Compound; Case; Method; Remark; Lowest segregation energy E_seg,min with respect to the most stable solute site in bulk Cu (negative if bound) [eV]
hydrogen-containing Σ = 7 (321)[-111] symmetrical tilt boundary in face-centred cubic Cu; GB solute coverage = 1.05 atoms nm⁻²; r²SCAN; this method missed its lab check; -0.16